Simulation summary

Crystal  Symmetry  System  Functional  Remark  Result
Si  Fd-3m, cubic  Fe interstitial at the 90° Shockley partial dislocation, Burgers vector 1/6⟨112⟩, line along ⟨110⟩, glide plane (111), core structure: glide set, with the single-period reconstruction, one defect per 15.4 Å of line  HSE06 on r2SCAN geometries  not checked against measurements  stable q (core site, EF − EV = Eg/2) 1 e; ground-state charge of the defect in bulk material away from the dislocation, EF at the middle of the band gap 1 e; charge transition level ε(+1/0) at the dislocation core, relative to the bulk VBM 0.79 eV; Fermi level above the bulk VBM at which the defect in the bulk changes between charge states +1 and 0 0.75 eV
interstitial Li impurity in carbon-doped silicon oxide (SiCOH) with 2 CH3 per 3 Si  -  Fermi level at the middle of the band gap  r2SCAN+rVV10 on r2SCAN geometries  not checked against measurements; the glass is a bond-switching model  q of the most stable charge state 1 e
single interstitial Ba atom in a-Al2O3  -  Fermi level at the middle of the band gap  PBEsol on r2SCAN geometries  not checked against measurements; a learned potential made the glass  q of the most stable charge state 2 e
single interstitial Rh atom in a-HfO2  -  Fermi level at the middle of the band gap  PBEsol on r2SCAN geometries  not checked against measurements; a learned potential made the glass  q of the most stable charge state 1 e
single interstitial Cu atom in a-ZrO2  -  Fermi level at the middle of the band gap  HSE06 on r2SCAN geometries  not checked against measurements; a learned potential made the glass  q of the most stable charge state 1 e
single interstitial Ni atom in a-Si3N4  -  Fermi level at the middle of the band gap  r2SCAN+rVV10 on r2SCAN geometries  not checked against measurements; a learned potential made the glass; the guest binds to a flaw of the glass in some cells  q of the most stable charge state 0.00 e
SiC  P6_3mc, hexagonal  Na_i at the Si-terminated core of the 30° Shockley partial of a basal-plane dislocation, 4H polytype, Burgers vector 1/3⟨1-100⟩, line along ⟨11-20⟩, glide plane (0001), core structure: glide set, with its core atoms paired along the line, one defect per 12.3 Å of line  HSE06 on r2SCAN geometries  not checked against measurements  stable q (core site, EF − EV = Eg/2) 1 e; ground-state charge of the defect in bulk material away from the dislocation, EF at the middle of the band gap 1 e
an extra Al atom in hydrogenated amorphous carbon (a-C:H) with 36% H  -  Fermi level at mid-gap  DD-PBE0 on r2SCAN geometries  not checked against measurements; the glass is a bond-switching model; no lower charge was tried; an electronic state is unsure  q of the most stable charge state 0.00 e
an extra Li atom in borophosphosilicate glass with three B and two P to 14 Si  -  Fermi level at mid-gap  PBEsol on r2SCAN geometries  not checked against measurements; the glass is a bond-switching model  q of the most stable charge state 1 e
Mo-atom interstitial in amorphous SiCN:H film material with hydrogen concentration of 39 at.%  -  Fermi level at the middle of the band gap  DD-PBE0 on r2SCAN geometries  not checked against measurements; the glass is a bond-switching model; no lower charge was tried  q of the most stable charge state 0.00 e
GaN  P63mc  Al on Ga's site at the threading edge (a-type) dislocation, Burgers vector 1/3⟨11-20⟩, line along [0001], glide plane (1-100), core structure: 5/7 ring, one defect per 10.4 Å of line  HSE06 on r2SCAN geometries  not checked against measurements  thermodynamically stable defect charge state at the core, EF at 51% of the band gap above the VBM 0.00 e; lowest-formation-energy charge state in the bulk crystal, EF − EV = 51% of Eg 0.00 e
GaAs  F-43m, cubic  C on As's site at the Ga core of the perfect 60° dislocation, Burgers vector 1/2⟨110⟩, line along ⟨110⟩, glide plane (111), core structure: glide set, with a 5/7 ring and a single period, one defect per 16.0 Å of line  HSE06 on r2SCAN geometries  not checked against measurements  stable q (core site, EF − EV = Eg/2) -1 e; ground-state charge of the defect in bulk material away from the dislocation, EF at the middle of the band gap -1 e
an extra K atom in borophosphosilicate glass with three B and two P to 14 Si  -  Fermi level at mid-gap  DD-PBE0 on r2SCAN geometries  not checked against measurements; the glass is a bond-switching model  q of the most stable charge state 1 e
interstitial Ba impurity in carbon-doped silicon oxide (SiCOH) with 2 CH3 per 3 Si  -  Fermi level at the middle of the band gap  HSE06 on r2SCAN geometries  not checked against measurements; the glass is a bond-switching model  q of the most stable charge state 2 e
single interstitial Cu atom in a-Zr2Al2O7  -  Fermi level at the middle of the band gap  DFT-r2SCAN  not checked against measurements; a learned potential made the glass  q of the most stable charge state 1 e
single interstitial Al atom in a-Na2Si2O5  -  Fermi level at the middle of the band gap  PBEsol on r2SCAN geometries  not checked against measurements; a learned potential made the glass  q of the most stable charge state 3 e
an extra K atom in porous organosilicate glass (SiCOH) with two methyl groups to three Si  -  Fermi level at mid-gap  DD-PBE0 on r2SCAN geometries  not checked against measurements; the glass is a bond-switching model  q of the most stable charge state 1 e
extra Li atom in amorphous SiOₓ with x = 1.75  -  Fermi level at the middle of the band gap  DD-PBE0 on r2SCAN geometries  not checked against measurements; the glass is a bond-switching model  q of the most stable charge state 1 e
single interstitial Al atom in a-Al3O3N  -  Fermi level at the middle of the band gap  DFT-r2SCAN  not checked against measurements; a learned potential made the glass  q of the most stable charge state 3 e
single interstitial K atom in a-TiO2  -  Fermi level at the middle of the band gap  r2SCAN+rVV10 on r2SCAN geometries  not checked against measurements; a learned potential made the glass  q of the most stable charge state 1 e
single interstitial Al atom in a-Ta3N5  -  Fermi level at the middle of the band gap  DFT-r2SCAN  not checked against measurements; a learned potential made the glass  q of the most stable charge state 3 e
silver interstitial in amorphous hydrogenated silicon, 10 at.% hydrogen  -  Fermi level at the middle of the band gap  r2SCAN+rVV10 on r2SCAN geometries  not checked against measurements; a learned potential made the glass; no lower charge was tried  q of the most stable charge state -1 e
single interstitial In atom in a-InGaZnO4  -  Fermi level at the middle of the band gap  PBEsol on r2SCAN geometries  not checked against measurements; a learned potential made the glass  q of the most stable charge state 3 e
single interstitial Co atom in a-HfO2  -  Fermi level at the middle of the band gap  DFT-r2SCAN  not checked against measurements; a learned potential made the glass  q of the most stable charge state 2 e
an extra K atom in amorphous MgSiO3  -  Fermi level at mid-gap  PBEsol on r2SCAN geometries  not checked against measurements; a learned potential made the glass  q of the most stable charge state 1 e
an extra Cu atom in amorphous SiO2  -  Fermi level at mid-gap  HSE06 on r2SCAN geometries  not checked against measurements; a learned potential made the glass  q of the most stable charge state 1 e
an extra Li atom in amorphous LaAlO3  -  Fermi level at mid-gap  r2SCAN+rVV10 on r2SCAN geometries  not checked against measurements; a learned potential made the glass  q of the most stable charge state 1 e
single interstitial La atom in a-TiO2  -  Fermi level at the middle of the band gap  DFT-r2SCAN  not checked against measurements; a learned potential made the glass  q of the most stable charge state 3 e
single interstitial Cu atom in a-TeO2  -  Fermi level at the middle of the band gap  r2SCAN+rVV10 on r2SCAN geometries  not checked against measurements; a learned potential made the glass  q of the most stable charge state 1 e
an extra Ru atom in amorphous Al2SiO5  -  Fermi level at mid-gap  HSE06 on r2SCAN geometries  not checked against measurements; a learned potential made the glass; a higher charge may be more stable  q of the most stable charge state 1 e
In-atom interstitial in amorphous SiCN:H film material with hydrogen concentration of 39 at.%  -  Fermi level at the middle of the band gap  r2SCAN+rVV10 on r2SCAN geometries  not checked against measurements; the glass is a bond-switching model  q of the most stable charge state 1 e
interstitial Ga in a-C:H (36 at.% H)  -  Fermi level at the middle of the band gap  PBEsol on r2SCAN geometries  not checked against measurements; the glass is a bond-switching model; no lower charge was tried; charge or spin leaves the guest in some cells  q of the most stable charge state 0.00 e